Q: What does r2SCAN give for Bi6PrK (space group Fm-3m, #225) (remark: 4f moments left out)?
A: The magnetic moment per atom is 0.0 μB per atom.

Q: What does r2SCAN give for AgLi3O2 (space group Iba2, #45)?
A: The magnetic moment per atom is 0.0 μB per atom.